Formula; Space group; System; Method; Computed bandgap [eV]; measured
FeZr₂; I4/mcm; (101) facet, 6.3 Å film; WC; 0.0; bulk FeZr2 (C16, I4/mcm): band gap = 0 eV (a metal, no gap)
CdMgSSe; P3m1; (112̄0) facet, 8.3 Å film; GGA-PBEsol; 2.3; -